rev-vdW-DF2 predicts that a (100)-oriented surface of Sr2OPo (P4/nmm, No. 129) (9.6 Å film) has a calculated band gap of 1.10 eV.
PBEsol+DMFT gives Fe6BGe2 (P-62m, No. 189) a largest lasting moment of a d shell in the paramagnet of 1.731 μB and a largest instantaneous moment of a d shell of 2.259 μB.